DFT results

Q: What does r2SCAN give for an O atom (bonded to 1 In, 2 Ga and 1 Zn; 2.73 Å from the defect) at an O vacancy holding two H (charge 0; as two H on metals; the missing O was bonded to 2 In, 1 Ga and 1 Zn; nearest metals Ga at 1.7 Å, Zn at 2.0 Å, In at 2.2 Å, In at 2.6 Å and Zn at 3.3 Å) in amorphous InGaZnO$_{4}$ generated with a cooling rate of 3 K/ps (remark: such values missed their lab check; a learned potential made the glass; the sign means little, as η is near 1)?
A: The C_Q(¹⁷O) is -2.39 MHz and the quadrupolar asymmetry is 0.96.